amorphous SiO₂ with 4.1×10¹⁴ OH/cm², dimethylbis(methylcyclopentadienyl)hafnium adsorbed, lateral cell area: 1.45 nm² by r²SCAN+rVV10 (remark: one patch of a glass that a learned potential made; the slab has a lower form) -> minimum C(molecule)–H(surface) distance 1.96 Å, Bader net charge of the adsorbate 0.07 e